First-principles data

Ge, phosphorus-vacancy complex, at the measured lattice, charge 0, spin 1/2, about Cs symmetry, nucleus: Ge with 3 Ge at 2.47 to 2.56 Å, 3.51 Å from the atom with the most spin, mean of 2 alike | DD-PBE0 on HSE06 geometries (remark: probably depends on the cell's size; sensitive to the k-mesh) | net spin on the atom (in its Voronoi cell): 0.040 electrons
monoclinic HfO2 (No. 14), magnesium replacing hafnium complexed with a copper interstitial defect, charge 0, spin 1/2, about C1 symmetry, nucleus: Hf with 7 O at 2.07 to 2.22 Å and 1 Cu at 2.65 Å, 2.65 Å from the atom with the most spin | r²SCAN on HSE06 geometries | net spin on the atom (in its Voronoi cell): -0.005 electrons